Simulation summary

Formula, Space group, Case, Theory, Remark, ΔH_f [eV per atom]
Zr2MoRu3Si3, Amm2, -, PET-OMAD-S (machine-learned potential), -, -0.80
MnFeCr4O8, No. 44, -, PBE+U, -, -2.25
petedunnite (CaZnSi2O6), No. 15, -, SevenNet-0 (machine-learned potential), -, -2.65
Dy3Ni3P4, No. 220, -, PBE, -, -0.97
PbCdSeTe, R3m, -, PBEsol, -, -0.40
Ti2P3I3, No. 6, -, RPBE, doubtful: it includes the strain energy of another functional's geometry, -0.37
NbWC, P3m1, -, PBEsol, -, -0.36
Nb2TiTaO8, No. 47, -, PBEsol, -, -2.79
MgCu2-type erbium dialuminide, -, -, PBE, doubtful, -0.50
In2CuSn, No. 164, -, PBE, -, 0.12
Ti3VS5Se3, No. 156, -, PBE+D3(BJ), -, -1.09
Al6Sb5As, No. 6, -, PET-OMAD-S (machine-learned potential), -, -0.16
YAlN2, R-3m, -, PBEsol, -, -1.40
CuAl2-type chromium diantimonide, No. 140, magnetic ordering: ferromagnetic, PBEsol, -, 0.11
Sr2PbTiO6, P4mm, -, PBEsol, -, -2.43
NbSSe, P63mc, -, PBE+D3(BJ), -, -1.01